Calculated properties

- PtPd3Co2 (space group C2/m): DFT-r2SCAN magnetization M 0.92 μB/atom
- Rh2VTi (space group Amm2): DFT-r2SCAN magnetization M 0.00 μB/atom